DFT results

Crystal, System, Theory, Remark, Transition level above valence band of monoclinic HfO2 (0/-2) [eV]
Si on Hf's site near the interface of monoclinic HfO2(001) on amorphous SiO2, "0.4 Å into the monoclinic HfO2 from interface 2, at a site bonded to 7 O", TASK, one site in one model; includes a wider rearrangement of the stack; not converged with the cell's size; the same calculation in HSE06 missed its lab check, 5.32